Simulation summary

formula  space group  method  mean Bader basin volume (In) [Å³]  mean Bader basin volume (Hf) [Å³]  mean Bader basin volume (S) [Å³]
HfIn2S3  No. 11  r²SCAN+rVV10  26.8  12.2  26.5